Computed values

BTaW (space group Cmcm, no. 63) by GGA-PBE => theoretical density 16.02 g/cm3, decomposition energy (negative if stable) 16 meV/atom, atomization energy per atom 8.14 eV atom⁻¹, Fermi-level density of states 0.31 per eV per atom
Cs<sub>2</sub>MnSe<sub>2</sub> (space group Ibam, no. 72) by r²SCAN => theoretical density 4.32 g/cm3, decomposition energy (negative if stable) -39 meV/atom, atomization energy per atom 3.24 eV atom⁻¹
AsFeLi (space group P4/nmm, no. 129) by r²SCAN => theoretical density 4.84 g/cm3, atomization energy per atom 3.53 eV atom⁻¹
B<sub>4</sub>MoV (space group P6/mmm, no. 191) by r²SCAN => theoretical density 6.39 g/cm3, decomposition energy (negative if stable) 89 meV/atom, atomization energy per atom 6.37 eV atom⁻¹, Fermi-level density of states 0.38 per eV per atom
CrO<sub>2</sub> (space group Cmcm, no. 63) by r²SCAN+U => theoretical density 4.17 g/cm3, decomposition energy (negative if stable) 119 meV/atom; vs measured: CrO2 (rutile, P42/mnm): density 4.83 g/cm³
CuO (space group I4/mmm, no. 139) by r²SCAN => theoretical density 6.35 g/cm3, decomposition energy (negative if stable) 121 meV/atom, atomization energy per atom 4.02 eV atom⁻¹; vs measured: CuO (C2/c): density 6.45 g/cm³ (298 K), cohesive energy 744.8 kJ/mol (standard enthalpy of atomisation at 298 K)
orthorhombic CsPbCl3 (space group Pnma) by r²SCAN => theoretical density 4.17 g/cm3, decomposition energy (negative if stable) -5 meV/atom, atomization energy per atom 3.26 eV atom⁻¹; vs measured: density 4.24 g/cm³ (orthorhombic, 298 K)
Au<sub>2</sub>In<sub>2</sub>Mg<sub>3</sub> (space group I4/mmm, no. 139) by GGA-PBE => theoretical density 7.81 g/cm3, atomization energy per atom 2.55 eV atom⁻¹, Fermi-level density of states 0.37 per eV per atom
AsF<sub>7</sub>Ge (space group R3m, no. 160) by r²SCAN+rVV10 => theoretical density 3.14 g/cm3, decomposition energy (negative if stable) 41 meV/atom, atomization energy per atom 3.86 eV atom⁻¹
Li<sub>2</sub>Se<sub>3</sub>Si (space group Cmc2<sub>1</sub>, no. 36) by r²SCAN+rVV10 => theoretical density 3.41 g/cm3, decomposition energy (negative if stable) 5 meV/atom, atomization energy per atom 3.69 eV atom⁻¹
Fe<sub>4</sub>Ga<sub>8</sub>Sc (space group I4/mmm, no. 139) by r²SCAN => theoretical density 7.32 g/cm3, decomposition energy (negative if stable) 38 meV/atom, atomization energy per atom 3.71 eV atom⁻¹, Fermi-level density of states 0.46 per eV per atom
KScSe<sub>4</sub>Sr<sub>2</sub> (space group P2/c, no. 13) by r²SCAN => theoretical density 4.19 g/cm3, decomposition energy (negative if stable) 78 meV/atom, atomization energy per atom 4.37 eV atom⁻¹
Ag<sub>2</sub>Cl<sub>6</sub>U (space group P-6, no. 174) by r²SCAN+rVV10 => theoretical density 5.64 g/cm3, decomposition energy (negative if stable) 43 meV/atom, atomization energy per atom 3.73 eV atom⁻¹
Mg<sub>2</sub>MoN<sub>3</sub> (space group Cmcm, no. 63) by r²SCAN => theoretical density 4.41 g/cm3, decomposition energy (negative if stable) 134 meV/atom, atomization energy per atom 4.79 eV atom⁻¹, Fermi-level density of states 0.16 per eV per atom
CoCrO(PO4) (space group C2/c) by r²SCAN+U => theoretical density 4.26 g/cm3, decomposition energy (negative if stable) 11 meV/atom
KLuS<sub>2</sub> (space group P6<sub>3</sub>/mmc, no. 194) by r²SCAN => theoretical density 4.67 g/cm3, atomization energy per atom 4.91 eV atom⁻¹